First-principles data

At the HSE06@PBE level, a (112̄0) slab of GaBN₂ in R3m (4.3 Å thick layer) shows a theoretical direct band gap of 2.071 eV. At the DFT-PBEsol level, ScMn2AlC in P4/mmm shows an average volume per atom of 12.6 A^3/atom.